PBEsol predicts that Ti6NO [#148] has a lowest zone-centre optic mode frequency (negative when imaginary) of 159.9 cm^-1.

PBEsol gives TaN [P63mc] an electronic DOS in a window of about ±0.2 eV centered on the Fermi energy of 0.226 states/eV per atom.

HSEsol gives MoTi2Ge2 [#127] an electronic DOS in a window of about ±0.2 eV centered on the Fermi energy of 0.251 states/eV per atom, a stiffness matrix element C13 of 104.5 GPa, a stiffness matrix element C33 of 275.3 GPa and a stiffness matrix element C44 of 130.6 GPa.

GW (G0W0 from r2SCAN) predicts that C4H4TlI3N2 [#2] (-0.75% uniaxial strain along [010]) has a calculated Eg of 3.91 eV.